DD-PBE0 on HSE06 geometries run on rutile GeO2, Ru_Ge, charge 0, spin 1, about D2h symmetry, nucleus: Ru with 6 O at 1.95 Å, part of the defect and with the most spin (remark: not checked against measurements) finished: e²Qq/h for ¹⁰¹Ru = 223 MHz